DFT results

formula & space group & case & theory & remark & result \\
\hline
GeSiO4 & P-421m & (001) surface, 16.7 Å film & PBE & - & calculated E$_{g}$ 1.01 eV \\
monoclinic Y$_{2}$AlSnGe$_{2}$(100) slab & C2/m & 10.4 Å thick layer & AM05 & doubtful: it includes the strain energy of another functional's geometry & E$_{surf}$ 1.23 J m-2 \\